Au-Ag compound Au<sub>4</sub>Ag<sub>5</sub> (space group I4/mmm, #139) by EAM (force field) (remark: without LO-TO splitting) → highest zone-center phonon frequency 155 cm-1